First-principles data

With r2SCAN, we obtain for an O vacancy with added 2 H near the interface of amorphous SiO2 on amorphous InGaZnO4 (2.2 Å into the amorphous InGaZnO4 from interface 1) (remark: one site in one model; a lower structure may be missing; the passivant doesn't stay bonded at the defect; binding against interstitial H probably comes from the glass's unlike sites, not an attraction; includes a wider rearrangement of the stack; an unsure charge correction; not checked against measurements) a BE (positive if bound) vs. 2 separate interstitial H 6.0 Å into a-InGaZnO4, EF at the a-InGaZnO4 gap centre of 0.46 eV.